Simulation summary

At the RS-DDH level, C$_{10}$HgMn$_2$O$_{10}$ [No. 2] ((010) in-plane biaxial strain of +1.5%) shows a computed E$_g$ of 5.00 eV.
According to PBEsol+DMFT, BiGaNi$_2$O$_6$ [No. 146] (-3.6% biaxial (11$\bar{2}$0) strain at constant perpendicular cell length) has a computed E$_g$ of 0.74 eV.
When Cu2GeHgS4 (Pmn21) is measured, the band gap is 1.6 eV (high-temperature orthorhombic). According to DFT-HSE06, wurtzstannite Cu$_2$GeHgS$_4$ has a computed E$_g$ of 1.30 eV.
Experiment gives Cu3Sn (phase not stated) a band gap of 0 eV (a metal, no gap). According to PBEsol+D3(BJ), epsilon-Cu3Sn [Pmmn] has a computed E$_g$ of 0.00 eV.
At the WC level, Pt$_3$Ta [No. 221] shows a computed E$_g$ of 0.00 eV.
According to rev-vdW-DF2, PtS$_6$TiV [No. 8] has a computed E$_g$ of 0.00 eV.
According to MS1, Co$_2$FeNiPd [No. 2] (P$\bar{1}$-type order, 80% pairs of dissimilar atoms) has a computed E$_g$ of 0.00 eV.
According to DFT-HSE06, Bi$_2$Hf$_6$Sn [No. 189] has a computed E$_g$ of 0.00 eV.
According to DFT-HSE06, H$_6$Rb$_2$Si [No. 225] (-3% biaxial (111) strain at constant perpendicular cell length) has a computed E$_g$ of 3.26 eV.
According to vdW-DF3-opt1, RuZn$_7$ [No. 225] has a computed E$_g$ of 0.00 eV.
At the PBEsol+D3 level, laitakarite (Bi$_4$Se$_3$) ((10$\bar{1}$0) in-plane biaxial strain of +2%) shows a computed E$_g$ of 0.00 eV.
At the DFT-r2SCAN level, K2LiP [Cmcm] shows a computed E$_g$ of 1.38 eV.
At the HSE12 level, Pt7Ni5 [Pmm2] (+2% biaxial strain in the (010) plane) shows a computed E$_g$ of 0.00 eV.
According to r2SCAN+rVV10, GeZn$_8$ [No. 139] has a computed E$_g$ of 0.00 eV.
According to r2SCAN+D3(BJ)-ATM, F$_8$IO$_2$Sb [No. 14] (under 6 GPa pressure) has a computed E$_g$ of 3.40 eV.
According to DFT-HSE06, Li2HgSiS3Se [Cc] has a computed E$_g$ of 2.56 eV.